Calculated properties

When the surface reaction CH2CCHCCH(ads) + O(ads) → CHCCHCCH(ads) + OH(ads) on Mo(321) is calculated with r2SCAN+rVV10//rev-vdW-DF2 (remark: not checked against measurements), the ΔE_rxn (species adsorbed separately) is 0.27 eV.

When the reaction CH2CO* → CH2* + CO* on Ru(10-11) is calculated with RPBE//rev-vdW-DF2 (remark: not checked against measurements), the ΔE_rxn (species adsorbed separately) is -0.65 eV.

When the reaction [CH3O3S]* + Ru(EtCp)2 → EtCp* + [CH3O3S]Ru(EtCp) (Ru(EtCp)2 = bis(ethylcyclopentadienyl)ruthenium) at a full inhibitor layer of methanesulfonic acid (bound by MeSO3H → CH3SO3* + ½ H2; 5.4 per nm²) on bare Cu(111) (1.48 nm² cell) is calculated with rev-vdW-DF2//r2SCAN+rVV10 (remark: not checked against measurements; a surface atom is drawn up, over an unknown barrier; the reference layer relaxed to a lower form), the ΔE_rxn (separated reactants → separated products) is 2.73 eV.

We ran r2SCAN+rVV10 on the reaction Hf(NMe2)4 → HfC8H24N4(H)* (in which the surface's O-H bond parts, with what it took from the surface in brackets; Hf(NMe2)4 = tetrakis(dimethylamido)hafnium) at a full inhibitor layer of pyrrole (bound by pyrrole + OH* → C4H4N* + H2O; 3.3 per nm²), less one molecule per cell, on amorphous HfO2 with 6.7 OH per nm² (1.19 nm² cell) (remark: not checked against measurements; a product has no bond to the surface, and might desorb; one patch of a glass that a learned potential made) and found that its reaction energy to the adsorbed products, relative to the separated reactants is -1.83 eV.

We ran optB88-vdW//r2SCAN+rVV10 on the reaction Si-H* + SiH4 → Si-SiH3* + H2 on H-capped silicon (100)-(2×1) surface, one H on each atom of the dimers (1.18 nm² periodic slab model) (remark: not checked against measurements) and found that its reaction energy to the adsorbed products, relative to the separated reactants is -0.27 eV, its ΔE_rxn (separated reactants → separated products) is -0.22 eV and its desorption energy of the gaseous by-product is 0.05 eV.

When the reaction NiCp2* + H* → Ni(Cp)* + CpH* on Ni-terminated δ-Ni2Si(100) (axes b < a < c) is calculated with optB88-vdW//rev-vdW-DF2 (remark: this method puts whole depositions too far uphill), the ΔE_rxn (species adsorbed separately) is -2.81 eV.

When the dissociation of adsorbed Rh(acac)3 into adsorbed Rh(CH3C(O)CHC(CH2)O)(acac)2 and adsorbed H on Rh(211) (acac: acetylacetonate) is calculated with optB88-vdW//rev-vdW-DF2 (remark: this method puts whole depositions too far uphill), the ΔE_rxn (species adsorbed separately) is -1.65 eV.

We ran HSE06-D3(BJ)//r2SCAN+rVV10 on the reaction C(CH3)3* → H* + CH2C(CH3)2(g) (β-hydride elimination; the group's β H atom goes to the Ge atom that bore the alkyl) at the two atoms of one dimer (Ge-C(CH3)3 and Ge-H) on otherwise H-covered Si(001)-2×1, with its top layer of Ge (2.36 nm² cell) (remark: not checked against measurements) and found that its ΔE_rxn (separated products) is 1.41 eV.

We ran rev-vdW-DF2//r2SCAN+rVV10 on the reaction O-H* + Ti(NMe2)4 → O-Ti(NMe2)3* + HNMe2 (Ti(NMe2)4 = tetrakis(dimethylamido)titanium) at a full inhibitor layer of bis(dimethylamino)dimethylsilane (bound by SiMe2(NMe2)2 + H* → SiC4H12N* + C2H7N; 2.1 per nm²) on amorphous SiO2 with 4.1 OH per nm² (1.45 nm² cell) (remark: not checked against measurements; one patch of a glass that a learned potential made; the slab has a lower form) and found that its reaction energy to the adsorbed products, relative to the separated reactants is -0.28 eV and its ΔE_rxn (separated reactants → separated products) is -0.42 eV.

When the reaction N-H* + Ge2H6 → N-GeH3* + GeH4 on a-Si3N4 with 4.3 NH2/nm² and 4.3 NH/nm² (1.16 nm² periodic slab model) is calculated with rev-vdW-DF2//r2SCAN+rVV10 (remark: not checked against measurements; its edge-sharing tetrahedra may be unusually reactive; one patch of a glass that a learned potential made; the slab has a lower form), the reaction energy to the adsorbed products, relative to the separated reactants is -0.15 eV, the ΔE_rxn (separated reactants → separated products) is 0.11 eV and the desorption energy of the gaseous by-product is 0.26 eV.

When the reaction Ti(NH2)CpCl2* → Ti(NH2)CpCl* + Cl* on N/Ti-terminated TiN(100) is calculated with optB88-vdW//rev-vdW-DF2 (remark: this method puts whole depositions too far uphill), the ΔE_rxn (species adsorbed separately) is -0.18 eV.

When the surface reaction SiI2N(CH3)2_ads → N(CH3)2_ads + SiI2_ads on TaSi2(10-12), Si termination is calculated with optB88-vdW//rev-vdW-DF2 (remark: not checked against measurements), the ΔE_rxn (species adsorbed separately) is 0.08 eV.